Computed values

| Compound | Symmetry | Case | Functional | Remark | Result |
|---|---|---|---|---|---|
| loss of a C atom from CH2C* to the Al-terminated Ni2Al3(10-11) surface, leaving CH2* + C* | - | - | RPBE//rev-vdW-DF2 | not checked against measurements | reaction energy with each species adsorbed separately -0.37 eV |
| wurtzite GaN | - | Sc-N pair (Sc_Ga–N_i), charge 0, spin 1/2, about C1 symmetry, nucleus: N with 1 N at 1.34 Å, 1 Ga at 1.84 Å and 1 Sc at 2.01 Å, part of the defect and with the most spin | DD-PBE0 on HSE06 geometries | - | isotropic ¹⁴N hfcc 21.4 MHz; ¹⁴N anisotropic hyperfine constant b (A∥ = a + 2b) 30.7 MHz; ¹⁴N quadrupole coupling constant e²qQ/h -4.10 MHz; spin-up minus spin-down electron count in the atom's Voronoi cell 0.594 electrons |
| RuF5 + Al → RuF4 + AlF (all species adsorbed on Al/Ru-terminated RuAl(110)) | - | - | harmonic transition-state theory on optB88-vdW//rev-vdW-DF2 | the same calculation in rev-vdW-DF2 missed its lab check on barriers | log10 of the forward rate coefficient in s⁻¹ per surface site at 200 °C, for unit coverages of the reactants 13.0; log10 of the forward rate coefficient in s⁻¹ per surface site at 300 °C, for unit coverages of the reactants 13.1; log10 of the forward rate coefficient in s⁻¹ per surface site at 400 °C, for unit coverages of the reactants 13.1; log10 of the reverse rate constant in s⁻¹ at 300 °C, per site at unit coverages -5.7 |
| 4H-SiC | #186 | Ti-O pair (Ti_Si–O_i), 4H polytype, charge +1, Cs symmetry, local vibrational mode: the highest of 2, mainly a stretch of C-O | r2SCAN | - | mode KE fraction on one C (1.37 Å from defect O) 0.53; fraction of the mode's kinetic energy localized on the defect's O atom 0.44; polar angle θ of the displacement relative to c (defect O) 83 deg |
| bare (0001) surface of α-Al2O3 | - | one impact of a neutral 50 eV Ar atom, incident along the normal, aimed at a point 0.1 Å from the highest Al atom, on a line that passes 0.10 Å from Al at the top and 1.61 Å from O 0.1 Å below the top, slab at 0 K, depths below the host's highest atom, negative above it | r2SCAN molecular dynamics | one trajectory, not a mean | ΔE_pot at 52.3 fs 21.62 eV; ΔE_pot at 75.3 fs 17.95 eV; ΔE_pot at 94.5 fs 14.47 eV; ΔE_pot at 112.3 fs 16.11 eV; ΔE_pot at 129.6 fs 13.00 eV; ΔE_pot at 171.8 fs 11.75 eV |
| diamond cubic Si | - | Au-Sb pair (Au_Si–Sb_Si), charge +1, spin 1/2, about Cs symmetry, nucleus: Au with 3 Si at 2.41 to 2.42 Å and 1 Sb at 2.61 Å, part of the defect, 2.42 Å from the atom with the most spin | DD-PBE0 on HSE06 geometries | the ground state is unsure | spin-up minus spin-down electron count in the atom's Voronoi cell 0.158 electrons |
| alpha-quartz SiO2 | - | P-Zr pair (P_Si–Zr_Si), charge 0, spin 1/2, about C1 symmetry, nucleus: P with 4 O at 1.58 to 1.73 Å, part of the defect and with the most spin | HSE06 | this charge is never the stable one | spin-up minus spin-down electron count in the atom's Voronoi cell 0.553 electrons; net s-electron spin within the atom's projector augmented-wave sphere 0.150 electrons; atomic p spin population ρ_p (PAW sphere) 0.193 electrons; integrated d spin density inside the atomic PAW sphere 0.041 electrons |
| third intermediate (INT3) in the aqueous cleavage of the Si-O bond of SiF3-OSi(OH)3, a cluster model of SiO2, by the HF2⁻ anion | - | 6 further explicit waters, etchant at 1 mol/L, associative path; at this point: adduct | B3LYP-D4/C-PCM | - | Si–O distance to the leaving group 1.917 Å |
| bare Pd(111) | - | surface Pd atom (bonded to 9 Pd, and to 2 C of the adsorbate; 0.1 Å above the adsorbate-free surface's top heavy atom) beside intact adsorbed acetylacetone (enol), coverage 0.95 per nm² | PBEsol ΔSCF on r2SCAN+rVV10 geometries | its lab check passed, but had no case like this | Pd 3d5/2 core-level binding energy (CLBE, Fermi-level reference, aligned to one measured peak) 335.68 eV; Pd 3d5/2 core-level shift with respect to the substrate line 0.59 eV |
| an extra Bi atom in amorphous Ta4N5 | - | relaxed from the largest voids, mean over sites | PBEsol on r2SCAN geometries | the same calculation in r2SCAN missed its lab check; a learned potential made the glass; single hops understate the barrier to diffusion | migration barrier of the lowest-energy single hop, relative to its starting site 2.88 eV |
| vitreous La2Si2O7 | - | one triplet O2 molecule, TS structure, migration bottleneck in one model cell, d(center–nearest atom) = 1.75 Å in the pristine glass, shortest contact r(O···O) = 2.45 Å | r2SCAN+rVV10 | a learned potential made the glass; bonds of the glass change; the search can miss sites where the gas takes an electron or reacts; the barrier is only a lower bound for its path; a lower path may be missing | molecular Bader charge -0.20 e; guest-to-free-molecule spin moment ratio 0.91; intramolecular bond length 1.244 Å; Δr_max of the host atoms 1.04 Å; glass deformation energy E_def 1.07 eV |
| W | #223 | vacancy-assisted Sb migration, on the W sublattice, in a pair with one W vacancy | r2SCAN | this method missed its lab check on differences between solutes | activation energy for diffusion including vacancy formation, thermal equilibrium vacancies 6.28 eV; activation energy for diffusion with a frozen-in vacancy concentration 2.52 eV |
| diamond (C) | - | substitutional In (In_C), charge +1, spin 1, about C3v symmetry, nucleus: C with 4 C at 1.51 to 1.55 Å, 2.27 Å from the atom with the most spin, mean of 3 alike | DD-PBE0 on HSE06 geometries | - | isotropic ¹³C hyperfine coupling constant 9.28 MHz; ¹³C anisotropic hyperfine parameter b (A∥ = a + 2b) 2.31 MHz; spin-up minus spin-down electron count in the atom's Voronoi cell 0.032 electrons |
| non-crystalline In–Ga–Zn oxide with [In]:[Ga]:[Zn] = 2:3:1 | - | O atom (bonded to 2 In and 1 Ga; 3.11 Å from the defect) at an O vacancy (charge +2; the missing O was bonded to 2 In and 2 Ga; nearest metals Ga at 2.1 Å, In at 2.3 Å, Ga at 2.4 Å, In at 2.7 Å and Ga at 3.3 Å) | r2SCAN | such values missed their lab check; a learned potential made the glass | nuclear quadrupole coupling constant C_Q of ¹⁷O -4.50 MHz; electric field gradient asymmetry parameter 0.75 |
| the gas-phase ligand exchange Ta((CH3)3CN)(N(CH3)2)3 + SiH2Cl2 → Ta((CH3)3CN)(N(CH3)2)2Cl + SiH2ClN(CH3)2 | - | - | ωB97M-V//ωB97X-D3(BJ) | not checked against measurements | enthalpy of the singlet transition state for step 2 of 2 relative to the separated reactants at 298 K -8.5 kJ mol⁻¹ |
| bare GaAs(110) | - | F atom (bonded to Mo; one of 6 alike) of intact adsorbed MoF6, coverage 0.74 per nm² | r2SCAN+rVV10 | - | F–Mo bond length 1.98 Å; height h above the top non-H atom of the adsorbate-free slab 0.7 Å |
| bare Ru(0001) | - | band of the scissor of CH2 bonded to O and Ru (one mode per cell) at the reacting site after the step OMe* → H2C=O* + H* (earlier: OMe is adsorbed alone), 1.0 nm² cell | r2SCAN+rVV10 | such values missed their lab check in r2SCAN+rVV10; the product may have lower forms | band position (harmonic approximation) 1443 1/cm; harmonic vibrational frequency upon H-to-D isotopic substitution 1082 1/cm |
| bare rutile SnO2(110) | - | ordered monolayer of the carboxylic acid C19H38O2 (R-COOH → RCOO* + H*, R = octadecyl, H* on a surface anion), 2.33 molecules per nm², 1 per cell | rev-vdW-DF2 | sensitive to the slab's thickness | gauche defect count of the molecular tails 0 per cell; average number of bonds between adsorbate and surface, N_b 2 per molecule; avg. bond length, adsorbate O to substrate Sn 2.17 Å |
| gas-phase dissociative ionization e⁻ + Pt(CO)3(CNMe) → Pt(CO)2(CNMe)⁺ + CO + 2 e⁻ | - | CNMe: methyl isocyanide | B2GP-PLYP-D3(BJ)//ωB97X-D3(BJ) | not checked against measurements | thermodynamic threshold energy at 0 K 8.30 eV |
| Pd2Si | #189 | Co impurity, chemical potentials bounded by the elemental phases or spontaneous vacancy formation, competing compounds not considered | r2SCAN | not checked against measurements; this route is in doubt | activation energy for interstitial diffusion at equilibrium under Pd-rich conditions, referenced to the most stable site 2.68 eV; activation energy for interstitial diffusion at equilibrium under Si-rich conditions, referenced to the most stable site 2.70 eV |
| gas-phase ligand-exchange reaction PtF6 + SiH(CH3)3 → PtHF5 + SiF(CH3)3 | - | - | ωB97X-D3(BJ) | a species has a lower, rearranged form | ΔS_rxn at 298 K and 1 bar 41.3 J/(mol K); zero-point energy difference (products minus reactants) -2.3 kJ mol⁻¹ |
| wurtzite AlN | - | S-S pair (S_N–S_N), charge 0, atom: S with 4 Al at 2.20 to 2.42 Å, part of the defect | r2SCAN ΔSCF | such values missed their lab check, which had only other elements | S 2p BE shift referenced to the sulfur-on-nitrogen defect with charge +1 -0.79 eV; initial-state contribution to the S 2p core-level shift relative to substitutional S on the N site in charge state +1 -0.70 eV; S 2p XPS shift due to final-state effects (referenced to sulfur substituting for nitrogen in the +1 charge state) -0.09 eV |
| amorphous Ga-Zn-O with Ga:Zn = 2:1 | - | O atom (bonded to 2 Ga and 1 Zn; 2.94 Å from the defect) at interstitial H (charge -1; as H on metal; nearest metals Ga at 1.5 Å, Ga at 3.3 Å, Zn at 3.3 Å, Ga at 3.3 Å and Ga at 3.4 Å) | r2SCAN | such values missed their lab check; a learned potential made the glass; usually not the lowest form at this charge; includes a lasting rearrangement of the glass | nuclear quadrupole coupling constant C_Q of ¹⁷O 5.67 MHz; electric field gradient asymmetry parameter 0.21 |
| GB diffusion of Pd in the Σ5 (310)[001] symmetric tilt GB of fcc Cu | - | - | r2SCAN | this method missed its lab check | total activation energy for diffusion along [001] 1.40 eV; total activation energy for diffusion along [1-30] 1.52 eV; activation energy in the easiest direction minus the bulk value -0.66 eV; activation energy in the easiest direction minus the bulk value, plus the segregation energy -1.14 eV |
| Ru(η5-C5H5)2 adsorbed on clean Re(0001) | - | molecular adsorption, coverage 0.95 nm⁻² | r2SCAN+rVV10 | this method missed its lab check; partly dissociated, with a bond stretched by over 18%; at best metastable, as a reacted form is lower in r2SCAN+rVV10 | energy of adsorption, negative when adsorption is favorable -2.64 eV |
| zinc-blende Si0.5Ge0.5 | - | Mn in an interstitial position (Mn_i), an ordered alloy, charge +1, spin 2, about C3v symmetry, nucleus: Ge with 4 Si at 2.39 to 2.40 Å, 4.9 Å from the atom with the most spin, mean of 3 alike | HSE06 | - | spin-up minus spin-down electron count in the atom's Voronoi cell 0.012 electrons; net s-electron spin within the atom's projector augmented-wave sphere 0.002 electrons; atomic p spin population ρ_p (PAW sphere) 0.008 electrons |
| surface reaction H2O2(ads) → 2 OH(ads) on Ir(111) with 1.9 preadsorbed Cp ligands per nm² | - | slab area 1.61 × 10⁻¹⁴ cm² per cell | RPBE//rev-vdW-DF2 | the layer has a lower arrangement that the search missed; the clean surface's cell may differ in width; the top lies below the separated reactants or products | ΔΔE_TS (covered − clean, each vs. gas phase) -0.04 eV |
| ZrN | #225 | He diffusing interstitially | r2SCAN+rVV10 + harmonic transition-state theory on rescaled r2SCAN geometries and vibrations | not checked against measurements; most of the impurity would be trapped at vacancies, so a measured diffusivity would be lower | log₁₀ D (D in m²/s) at 100 °C -20.8; log₁₀ D (D in m²/s) at 400 °C -14.3; log₁₀ D (D in m²/s) at 800 °C -11.3; Arrhenius activation energy E_a of diffusion at 400 °C 1.08 eV; log10 D_0 (D_0 in m²/s, T = 400 °C) -6.2 |
| amorphous InGaZnO4 with a surface OH density of 6.9 nm⁻² | - | band of the Ga-O stretch of O bonded to Ga and Si (mixed with the Si-O stretch of O bonded to Ga and Si; one mode per cell) at the reacting site after the step O-H* + SiH3(NiPr2) → O-SiH3* + HNiPr2, computational cell 1.2 nm² in area | PBEsol | such values missed their lab check in r2SCAN+rVV10; one small patch, and a learned potential made the glass; the product may have lower forms | band position (harmonic approximation) 504 1/cm |
| unsaturated three-coordinated C with three C back-bonds close to the interface of SiO2 on diamond(111) | - | 0.9 Å into the diamond from interface 1 | HSE06 | one site in one model; one charge is only metastable; this method failed its lab check on Si and SiC | transition level above valence band of diamond (+1/0) -0.05 eV |
| monoclinic ZrO2 | #14 | Ga on the Zr site (Ga_Zr), charge +1, spin 1, about C1 symmetry, nucleus: O with 3 Zr at 2.08 to 2.18 Å and 1 O at 2.32 Å, 5.13 Å from the atom with the most spin | r2SCAN on HSE06 geometries | a lower, rearranged state exists; in a test radical the isotropic part was over 25% off the all-electron value | isotropic hyperfine parameter a for ¹⁷O -25.3 MHz; anisotropic ¹⁷O hyperfine coupling constant b (A∥ = a + 2b) -20.9 MHz |
| pristine Mo(110) slab | - | band of the rock of CH3 bonded to In and Mo (mixed with the Mo-C stretch of CH3 bonded to In and Mo; the lower in wavenumber of 2 such; one mode per cell) at the reacting site after the step InMe3 → InMe2* + Me*, computational cell 1.1 nm² in area | rev-vdW-DF2 | such values missed their lab check in r2SCAN+rVV10; the product may have lower forms | band position (harmonic approximation) 467 1/cm |